First-principles data

| Compound | Space group | Case | Functional | Remark | Result |
|---|---|---|---|---|---|
| near-interface Ge dangling-bond defect backed by one Ge and two Si at SiO$_2$ on relaxed Si$_{0.25}$Ge$_{0.75}$(001) | - | 0.9 Å into the Si0.25Ge0.75 from interface 1, total charge 0, reaction: Ge• + HF → Ge-F + H | r²SCAN | one path at one site in one model; the released atom ends up bonded, not free; an end point may not be fully relaxed; the products have a lower arrangement; not checked against measurements | E$_{FS}$ relative to neutral DB + HF(g) 0.01 eV |
| wurtzite GaN | P63mc | Ca on Ga's site next to Mg on Ga's site, charge 0, spin 1, about C1 symmetry, nucleus: Ca with 4 N at 2.19 to 2.27 Å, part of the defect, 2.23 Å from the atom with the most spin | HSE06 | the isotropic part lacks core polarization | Ca-43 hyperfine principal value with the smallest modulus -15.8 MHz; middle principal ⁴³Ca hyperfine interaction constant by absolute value -21.7 MHz; principal ⁴³Ca hyperfine coupling largest in magnitude -28.2 MHz |
| HfSiO$_4$ | I4$_1$/amd, No. 141 | F-for-O substitution (FO), spin-polarized, total moment 0 μB at charge state +1 and 1 μB at charge state 0 | HSE06 | one charge is never the lowest (negative U); from an extrapolated curve; such values missed their lab check | reorganization energy in charge state 0, from the optimized geometry of charge state +1 2.46 eV |
| bare Ti-terminated TiN(111) | - | etch step CCl4(g) → CCl (on 3 Ti) + 3 Cl (each on 3 Ti) (CCl4 breaking its C-Cl bond), cell area 0.93 nm² | r²SCAN+rVV10 | its electronic state is in doubt; r2SCAN+rVV10's magnetism here may be an artefact | zero-point correction to ΔE$_r$, infinitely separated reactants to product -0.02 eV |
| single interstitial Bi atom in a-Ta$_{50}$C$_{25}$N$_{25}$ | - | largest-void insertion with ionic relaxation, mean of the per-site values | r²SCAN | a learned potential made the glass | Q$_B$(Bi) at the TS of the lowest-E$_a$ hop -0.21 e; QTAIM atomic volume of Bi at the saddle point of the hop with the smallest migration barrier 24.0 Å^3; on-site magnetic moment of bismuth at the saddle point of the lowest-activation-energy hop 0 μ_B; minimum Bi–neighbour separation at the saddle point of the most facile hop 2.51 Å |
| hydroxylated monoclinic ZrO2(001), with 7.5 bridging OH per nm² | - | etch step *Zr + *OH + HF(g) + NH3(g) → *Zr-F + H2O(g) + NH3(g) (HF turning OH into H2O, with NH3 as the proton's relay), 1.07 nm² cell | rev-vdW-DF2//r²SCAN+rVV10 | not checked against measurements; a higher saddle may lie on the way; a lower path may exist; the saddle covers only a later part of the step; the saddle covers only part of the step | reverse energy barrier ΔE‡ relative to an intermediate 0.01 eV |
| Mo_Al at the CSL interface between NiAl(110) and wurtzite AlN(000$\bar{1}$) with N termination of the AlN | - | areal solute density 1/0.93 nm⁻², commensurate 8:11 surface cells, θ = 12.4°, ε(AlN) = 3.7%, -2.7% | PBEsol | not checked against measurements; an idealized interface, with no sites tried inside the AlN | lowest segregation energy, referenced to a substitutional site in bulk NiAl (negative values favour segregation) -0.43 eV |
| an extra Rh atom in amorphous TeO2 | - | charge -1, mean over cells' lowest sites | r²SCAN | a learned potential made the glass | Bader partial charge of rhodium 0.51 e; total spin moment M$_{tot}$ 0.0 μ_B |
| AlN (P63mc) with Bi on 2.78% of the N sites (1.3×10²¹ cm⁻³) | - | periodic array of neutral dopants, at the undoped r2SCAN lattice, no spin-orbit coupling | r²SCAN | not checked against measurements | calculated in-gap impurity band centroid above the valence band edge 1.93 eV; calculated lower edge of the in-gap impurity band relative to the VBM 1.68 eV; calculated E$_{top}$ − E$_{VBM}$ for the impurity band in the gap 2.33 eV; in-gap impurity band filling 100 %; projection of the in-gap impurity band onto the Bi atom 44 %; weight of the in-gap impurity band on the neighbors of Bi 14 % |
| Si$_4$O$_5$N$_2$ layer on the (001) surface of silicon | - | Si atom (bonded to 1 H at 1.50 Å and 3 Si at 2.32 to 2.36 Å; 4.6 Å from the defect's centre; 0.9 Å into the Si from the interface) at interstitial H (charge +1; 1.3 Å into the Si from the interface) in a stack | HSE06 ΔSCF | atoms' shifts narrowly missed their lab check; one small model of the interface; the frozen core made Si's shifts 12% too large in test molecules | Si 2p BE shift (zero at the mean line inside defect-free Si) 0.24 eV |
| the gas-phase dissociation Al(OH)(Me-amd)2⁺ → Al(Me-amd)2 + OH⁺ | - | Me-amd: N,N'-dimethylacetamidinato | ωB97M-V//ωB97X-D3(BJ) | not checked against measurements | dissociation energy D_0 11.72 eV |
| bare (111)-oriented Rh | - | band of the C-C stretch of CH bonded to two C and Rh (mixed with the skeletal bend at Rh bonded to two C and 9 Rh; the lower in wavenumber of 2 such; one mode per cell) at the reacting site before the step C5H5* + H* → CpH (earlier: CpH dissociates at a bond to H), simulation cell of 1.0 nm² | PBEsol | such values missed their lab check in r2SCAN+rVV10 | harmonic wavenumber 981 1/cm |